Simulation summary

DFT-r2SCAN run on orthorhombic TaCr2Co5 (Cmmm) finished: mean atomic volume = 11.3 Å³ per atom
r²SCAN+rVV10 run on rhombohedral MnAl2TiO6 (R3), +1% biaxial strain parallel to (0001), zero out-of-plane strain (remark: not the ground state) finished: magnetic moment per atom = 0.50 μB per atom
DFT-PBEsol run on cubic BaSrCrNbO6 (F-43m), treated as non-magnetic finished: energy difference ΔE relative to the ferromagnetically initialised solution = 881.6 meV per Cr atom
HSE12 run on tetragonal Ti5Se4 (I4/m), pressurized to 5 GPa finished: theoretical band gap = 0.00 eV
rVV10 run on monoclinic C10H8BrN3O2 (P21/m), (001) biaxial strain, ε = -1% finished: strain energy Es = 0.247 meV/atom, mean in-plane stress σ∥ (positive = tensile) = -0.387 GPa
HSE06+D3 run on orthorhombic CI2Se4 (Pna21) finished: a-axis lattice constant = 22.30 Å, b-axis lattice constant = 4.552 Å, unit cell dimension c = 8.811 Å, density = 4.321 g/cm³, average distance from each atom to its closest neighbor = 2.178 Å, shortest I–X distance (X in the first shell) = 2.678 Å
HSEsol run on orthorhombic MnAlSi (Pnma) (remark: doubtful) finished: reciprocal of the direction-averaged inverse hole effective mass = 0.999 m₀
HSE03 run on cubic Co3Ge (Fm-3m) finished: theoretical band gap = 0.00 eV
DFT-PBEsol run on rhombohedral B2AsBi (R3m), lattice fixed to that of B2AsSb finished: bulk modulus K = 139 GPa
DFT-PBEsol run on tetragonal AuAlO2 (I-42d) finished: formation energy from the elements = -1.57 eV per atom
DFT-HSE06 run on tetragonal AgTl5 (I4/mcm) finished: electronic density of states near the Fermi level (within about 0.4 eV) = 0.391 states/eV per atom
HSE06+D3 run on monoclinic C6H2F4O2 (P21/c), pressurized to 3 GPa finished: theoretical band gap = 4.33 eV
DFT (LDA) run on tetragonal Ti2Ru2CoCuAl2 (P-4m2) finished: bulk modulus K = 214 GPa
MACE-MPA-0 (machine-learned potential) run on orthorhombic NbMoPtNi (Pmmm) finished: formation energy from the elements = -0.31 eV per atom
rVV10+U run on rhombohedral Gd2Rh3Al (R-3m), pressurized to 2.5 GPa finished: mean atomic volume = 18.3 Å³ per atom
DFT-PBEsol run on K8NaLi3Sb4 (Imm2) finished: reciprocal of the direction-averaged inverse hole effective mass = 0.632 m₀
DFT-r2SCAN run on layered LiNiO2 (R-3m), pressurized to 2 GPa finished: electronic density of states near the Fermi level (within about 0.2 eV) = 0.530 states/eV per atom, average electron speed at the Fermi level = 1.818 10⁵ m/s, spin polarisation near the Fermi level = 100 %, highest spin magnetic moment among all atomic sites = 0.938 μB
DFT-HSE06 run on rhombohedral Au2CuSn (R3m) finished: mean atomic volume = 19.1 Å³ per atom
GLLB-SC run on K2LiGaF6 (Fm-3m), at 7.5 GPa finished: average electron effective mass = 1.05 m₀
MS-PBEl run on tetragonal FeZr2Ga2 (P4/mbm) finished: electronic density of states near the Fermi level (within about 0.2 eV) = 0.609 states/eV per atom, spin polarisation near the Fermi level = -8.65 %, highest spin magnetic moment among all atomic sites = 2.316 μB
DFT-HSE06 run on tetragonal Ba2WCuO6 (I4/mmm) finished: theoretical band gap = 2.97 eV
DFT-HSE06 run on PbMg2S3 (P3m1) finished: average electron effective mass = 0.69 m₀
rev-vdW-DF2 run on rhombohedral ordered InSe0.5S0.5 (R3m) finished: reciprocal of the direction-averaged inverse hole effective mass = 0.136 m₀, polycrystalline shear modulus in the Voigt-Reuss-Hill approximation = 14.69 GPa, aggregate Young's modulus Y (VRH) = 37.34 GPa, C11 = 66.95 GPa, C12 = 21.84 GPa
SevenNet-0 (machine-learned potential) run on In2Tl2Al3As7 (R3m) finished: formation energy from the elements = -0.22 eV per atom